crystal, symmetry, functional, remark, me* [m₀]
AuCl3Cs4, Pm-3m, LDA, -, 0.55
Cs4K2Rb2S3Se, Fmm2, GAM, -, 0.33
CdMg3O6Zn2, P3m1, AM05+U, -, 0.34
Ba4O3Te, Pm-3m, r2SCAN, -, 0.45
Hg2MgPbS4, I-42m, HISS, -, 0.33
Ag2F6Pt, R-3, SG4, -, 0.55
NaInAs2O7, C2, WC, -, 0.33
Be3PbS3Se, P3m1, MGGAC, -, 1.01
CsRb3Se2, P-4m2, r2SCAN-L, -, 0.34
Ca6SeS5, C2/m, r2SCAN+D3(BJ)-ATM, doubtful, 0.41
Cl2F6IRb3, C2/m, r2SCAN, -, 1.17
La6BiAsO12, R-3, SCAN+rVV10, -, 1.92
Ca2MgS3, Immm, r2SCAN, doubtful, 0.44
AgCd2GaTe4, I-42m, r2SCAN, -, 0.09
CaO4Sr, C2, r2SCAN, -, 1.16
KLaS2, P63/mmc, HSE06, -, 0.66